Calculated properties

At the ωB97M-V//r2SCAN+rVV10 level, the reaction Cu(PEt3)2* + Cl* → Cu vacancy + CuCl(PEt3)2(g) at a top Cu atom (originally bonded to 3 Cl) on CuCl(110) facet (1.60 nm² cell) (remark: not checked against measurements; the whole slab distorted, so it may not be the real surface) shows a desorption energy of the volatile etch product of 2.49 eV.